Calculated properties

r2SCAN+rVV10 run on AgGa4P3Se2 [C2/c] finished: ρ_calc = 4.94 g/cc, decomposition energy (negative if stable) = 32 meV per atom, cohesive energy Ec = 3.62 eV/atom
r²SCAN run on NaRh2NbO6 [R-3], no spin finished: calculated direct gap Eg^dir = 1.07 eV
r2SCAN+U fit to orders, Monte Carlo run on α-CoSO4 finished: T_N (fit to magnetic configurations) = 18 K [measured: Néel temperature = 15.5 K (α, CrVO4 type)]
r²SCAN run on Y6B [Pmma] finished: E_f = -0.12 eV/atom
r²SCAN run on CrAl4C4 [P6_3/mmc] finished: bulk modulus = 170 GPa
r²SCAN run on Ta5B3 [I4/mcm] finished: volume = 13.1 Å³ per atom
r2SCAN+rVV10 run on SrCaScO3Cl [P4/nmm] finished: ρ_calc = 3.79 g/cc, cohesive energy Ec = 5.96 eV/atom
r²SCAN run on VWNi2 [R-3m] finished: volume = 12.3 Å³ per atom
r2SCAN+U+rVV10 run on Y2CoSnO6 [P31m] finished: ρ_calc = 5.61 g/cc, decomposition energy (negative if stable) = 158 meV per atom, total DOS at the Fermi energy = 0.09 per eV per atom
r²SCAN run on rock-salt PbSe [Fm-3m] finished: E_f = -0.68 eV/atom [measured: formation enthalpy = -102.9 kJ/mol (298 K)]
r²SCAN run on (0 0 1) MgFe2Ir4Al surface [P4/mmm] finished: surface energy per unit area = 2.60 J/m²
r²SCAN run on Li2Ca2NdYF12 [P3], (10-11) surface finished: surface energy per unit area = 0.77 J/m²
r2SCAN+U run on Cu2MoO5 [I4_1/a] finished: ρ_calc = 5.34 g/cc, decomposition energy (negative if stable) = 62 meV per atom
r²SCAN run on (1 0 0) Cu5AuSn2 surface [Pmm2] finished: surface energy per unit area = 0.97 J/m²
r2SCAN+rVV10 run on CuZrSbO5 [Pc] finished: maximum local magnetic moment = 0.60 μB, magnetisation μ0M = 0.00 T, lowest energy among non-FM spin configurations, referenced to FM = -46 meV per magnetic atom
r²SCAN run on Y2Fe [Pnma] finished: ρ_calc = 5.17 g/cc, decomposition energy (negative if stable) = 191 meV per atom, cohesive energy Ec = 4.12 eV/atom, total DOS at the Fermi energy = 0.79 per eV per atom
r2SCAN+U run on BaCuO2 [I4_1/amd] finished: volume = 16.5 Å³ per atom
r²SCAN run on NiTi5P2S4 [Pmma] (remark: the magnetic order is undecided) finished: net magnetization = 0.06 Bohr magnetons per atom
r2SCAN+U+rVV10 run on FeTaO4 [P2/c] finished: volume = 12.3 Å³ per atom
r2SCAN+U run on FeAlCr2O6 [R3] finished: E_f = -2.44 eV/atom
r²SCAN run on SrBr2 [Pbca] finished: bulk modulus = 24 GPa
r²SCAN run on pyrite-type SiN2 finished: modulus of elasticity in shear = 372 GPa, modulus of elasticity = 828 GPa
r2SCAN+rVV10 run on SnRu2Se4 [Fd-3m] finished: E_f = -0.29 eV/atom
diffusion Monte Carlo on cohesion (with LDA's fixed nodes, against r2SCAN) run on SrCl2 [P42/mnm] finished: DMC correction to the cohesive energy = 0.01 eV/atom
r²SCAN run on MnBe2 [Fd-3m], (331) surface finished: surface energy per unit area = 2.83 J/m²
r2SCAN+U+rVV10 run on Bi3NiO6 [P-1] finished: net magnetization = 0.00 Bohr magnetons per atom
r2SCAN+rVV10 run on Ag2Sn2Te3 [P21/c] finished: ρ_calc = 6.85 g/cc, decomposition energy (negative if stable) = 103 meV per atom, cohesive energy Ec = 3.07 eV/atom, total DOS at the Fermi energy = 0.05 per eV per atom
r²SCAN run on BaYO(BO3) [Ama2] finished: net magnetization = 0.00 Bohr magnetons per atom
r2SCAN+rVV10 run on Mn3Al2SiO10(OH)2 [Pm] finished: net magnetization = 0.00 Bohr magnetons per atom
r²SCAN run on Ra2SiO4 [P-3m1] finished: first-step gravimetric water uptake from ice, relative to the starting solid = 13.2 %
r2SCAN+U run on NiWSiO6 [P-1] finished: volume = 11.5 Å³ per atom
r2SCAN+rVV10 run on ordered In0.75Al0.25Bi [P-43m] finished: volume = 36.2 Å³ per atom